First-principles data

In3GaAlSb5 in R3m, Hf substituting for In (site 2 of 3), 1 in 12 by HSE06+D3(BJ) -> calculated largest spacing between adjacent energy levels near the Fermi level 0.491 eV, calculated energy gap between occupied and unoccupied states 0.000 eV
ordered Ge0.75Si0.25O2 in C2 by DFT (PBEsol) -> calculated largest spacing between adjacent energy levels near the Fermi level 3.590 eV, calculated energy gap between occupied and unoccupied states 3.590 eV